formula & symmetry & case & theory & result & experimental value \\
\hline
C1 Nb2 O1 & P-62m, no. 189 & substitutional Hf on the Nb site (next to 3 C and 3 O), dopant: Hf, 16.7% & LDA & a 5.238 Å; cell length c 5.859 Å; ⟨d$_{NN}$⟩ (dopant site, 6-fold coordination) 2.198 Å; volumetric strain based on volume per atom 1.482 % & - \\
cubic Laves phase YNi$_2$ & - & substitutional Ag on the Ni site, 1 out of 16 & PBE & a 7.248 Å; ⟨d$_{NN}$⟩ (dopant site, 6-fold coordination) 2.636 Å; volumetric strain based on volume per atom 2.509 % & - \\
Hg3 Mg5 & P6$_3$/mcm, no. 193 & - & r2SCAN & a 8.261 Å; cell length c 5.805 Å & a = 8.26, c = 5.93 Å (D8_8 type) \\
Ag1 Mg1 & P4/mmm, no. 123 & substitutional Cd on the Ag site, +1.5% biaxial strain in the (001) plane, 1/16 doping & PBE & a 3.383 Å; cell length c 3.294 Å; ⟨d$_{NN}$⟩ (dopant site, 14-fold coordination) 3.125 Å; volumetric strain based on volume per atom 0.516 % & - \\
Hf1 S1 Se1 & P-3m1, no. 164 & substitutional P on the S site, 1 out of 8 & r2SCAN+D3(BJ) & a 3.683 Å; cell length c 11.93 Å; ⟨d$_{NN}$⟩ (dopant site, 3-fold coordination) 2.533 Å; volumetric strain based on volume per atom -1.171 % & - \\
Hf1 N3 Ti1 Zr1 & P3m1, no. 156 & - & r2SCAN & a 3.159 Å; cell length c 7.693 Å & - \\
Ag3 Ni1 & Pm-3m, no. 221 & - & PBE & a 4.003 Å; density ρ 9.894 g/cm³; mean nearest-neighbour distance 2.831 Å; minimum atomic pair distance r$_{min}$ 2.831 Å & - \\
Mg1 S1 Sn1 Te1 & R3m, no. 160 & - & r2SCAN+rVV10 & a 4.099 Å; cell length c 21.00 Å & - \\